## free-standing ML InSe containing a same-plane V_SeV_Se divacancy
rev-vdW-DF2 results
remark: such values missed their lab check
(−1/0) acceptor level above the valence band: 1.33 eV
(−1/0) acceptor level below the conduction band: 0.13 eV
ε(0/-1) vs. vacuum: -4.83 eV
(−2/−1) double acceptor level above the valence band: 2.06 eV
(−2/−1) double acceptor level below the conduction band: -0.60 eV
ε(-1/-2) vs. vacuum: -4.10 eV

## wurtzite Al0.75Sc0.25N with Y on 8.33% of the cation sites, (0001) film at -1% biaxial strain, one quasi-random Al32Sc12Y4N48 cell, uniform polarization reversal through the layered hexagonal structure
LDA results
remark: the same calculation in r2SCAN+rVV10 missed its lab check; real films switch at far lower fields
intrinsic switching field from the maximum slope of the energy path, forward: 27.0 MV/cm
backward intrinsic coercive field (maximum-slope estimate from the switching path): 25.8 MV/cm

## isolated Cl⁰–Ar⁰ atom pair, head-on impact, CM-frame energies, lowest electronic state obtained
scalar-relativistic MP2 results
remark: not checked against measurements
distance of closest approach at 1 eV: 2.217 Å
distance of closest approach at 3 eV: 1.924 Å
distance of closest approach at 10 eV: 1.582 Å
distance of closest approach at 30 eV: 1.253 Å
distance of closest approach at 100 eV: 0.966 Å
distance of closest approach at 300 eV: 0.701 Å

## gaseous InMe2(StBu), name: (tert-butanethiolato)dimethylindium
ωB97M-V//ωB97X-D3(BJ) results
energy of the optimised cation relative to the vertically ionised molecule: -0.55 eV

## electron-induced loss of a singly charged chlorine cation from gas-phase HfCl2(OH) leaving neutral HfCl(OH) and 2 free electrons
B2GP-PLYP-D3(BJ)//ωB97X-D3(BJ) results
remark: not checked against measurements; the spin-orbit correction may lower a closed shell slightly too much
thermodynamic energy threshold E_thr at 0 K: 18.02 eV

## substitutional F on the O site in amorphous Ga-Zn-O (Ga:Zn = 1:5), at an O site with original bond lengths of 1.82 and 1.84 Å (Ga–O) and 1.98 Å (Zn–O), EF at the CBM, relative to ½F2 and ½O2
HSE06 (relaxed in HSE06) results
remark: a learned potential made the glass; not checked against measurements; one site in one model
E^f (q = +1): -0.21 eV

## wz-GaN with a cation-site Gd concentration of 50%, zero stress, one Ga24Gd24N48 SQS supercell, coherent switching path through the planar layered-hexagonal structure
PBEsol results
remark: the same calculation in r2SCAN+rVV10 missed its lab check; real films switch at far lower fields
intrinsic switching field from the maximum slope of the energy path, forward: 13.9 MV/cm
backward intrinsic coercive field (maximum-slope estimate from the switching path): 16.6 MV/cm

## gaseous In(CH2SiMe3)Cl2⁺, doublet, cation of: dichloro(trimethylsilylmethyl)indium
ωB97X-D3(BJ) results
zero-point energy correction: 3.782 eV

## SiO2 glass, one CO2 molecule, at the bottleneck of one simulation cell, within a ring of 8 Si and 8 O, centered 2.31 Å from the nearest atom of the unperturbed glass, shortest contact C···O 2.62 Å
transition-state theory on r²SCAN+rVV10 results
remark: not checked against measurements; a learned potential made the glass; may hold only below about 10^4 Pa; uncertain by an order of magnitude or more; a real film may be far more permeable
decadic logarithm of the gas permeability coefficient in mol·m⁻¹·s⁻¹·Pa⁻¹ for that cell at infinite dilution and 25 °C: -28.3

## reaction hfac* → CHC(CF3)O* + CF3CO* on Ir(211), hfac: hexafluoroacetylacetonate
rev-vdW-DF2 results
remark: this method missed its lab check
barrier height from the adsorbed reactant to the transition state: 0.61 eV

## SiCl adsorbate on Mo5Si3(110), Si-terminated
r²SCAN+rVV10//rev-vdW-DF2 results
remark: the same calculation in rev-vdW-DF2 missed its lab check
formation energy referenced to gas-phase SiH4, HCl and H2: -1.48 eV

## H-covered diamond(111), reaction H(g) + H* → H2(g) (abstraction by a radical) at a surface C atom, in-plane supercell area 0.88 nm²
HSE06-D3(BJ)//r²SCAN+rVV10 with a ωB97M-V cluster correction results
remark: r2SCAN+rVV10 missed its lab check on barriers
barrier height referenced to the adsorbed state: 0.19 eV
ETS relative to separated reactants: 0.28 eV
reverse activation barrier measured from the adsorbed final state: 0.40 eV
max(Ej − Ei) over all states i and later states j of the reaction path, including the desorbed state: 0.28 eV

## N vacancy in the near-interface region of SiO2 on polar-face GaN, 3.9 Å into GaN from interface 1, Ga-face GaN (0001) / SiO2, 4-fold Ga coordination
HSE06 results
remark: one site in one model; a metastable level; this method missed its lab check
defect transition level (+2/+1) above EV of GaN: 0.47 eV
trap depth below the GaN conduction band edge, +2/+1 transition: 2.74 eV
E(+2/+1) − EV, with EV of amorphous SiO2: 1.49 eV
(+2/+1) charge transition level below the CBM of amorphous SiO2: 5.98 eV

## gas-phase reaction ZnF → Zn + F
ωB97M-V//PBE0-D3(BJ) results
DH_298 (bond dissociation enthalpy): 283.9 kJ/mol
reaction Gibbs free energy at 298 K and 1 bar: 258 kJ/mol
reaction Gibbs free energy at 500 K and 1 bar: 240 kJ/mol
reaction Gibbs free energy at 700 K and 1 bar: 221 kJ/mol

## β-Si3N4(0001) surface with 6.0 NH2 and 6.0 NH groups per nm², C atom (in C7H13HfN2; bonded to H, 2 C and Hf; one of 5 alike) of the adsorbed product of the step N-Hf(C5H5)(NMe2)2* + NH3 → N-Hf(C5H5)(NH2)(NMe2)* + HNMe2 (earlier: HfCp(NMe2)3 binds at N-H and loses NMe2 as HNMe2), 0.67 nm⁻² coverage
PBEsol ΔSCF on r²SCAN+rVV10 geometries results
remark: its lab check passed, but had no case like this; the product may have lower forms
C 1s core-level binding energy (CLBE, from the surface's pre-adsorption vacuum level, aligned to one measured peak): 289.01 eV

## H-terminated Si(110), reaction GaCl3(g) + H* → GaCl2* + HCl(g) (exchange with a surface group; the two bonds swap partners) at a surface Si atom, in-plane supercell area 1.25 nm²
r²SCAN+rVV10 results
remark: not checked against measurements; other bonds change too
reaction energy with both reactants and products at infinite separation: 0.28 eV
energy change from separated reactants to products still adsorbed on the surface: 0.01 eV
E_des (product): 0.27 eV